First-principles data

SrPbTi₂O₆ (space group I4mm), Ga substitutional on Pb, site fraction 1/4
functional: PBE
substitution energy: 0.79 eV

ordered Hf₂In₀.₅Al₀.₅C (space group P6̄m2), Zn substitutional on In, site fraction 1/4
functional: PBE
substitution energy: 0.67 eV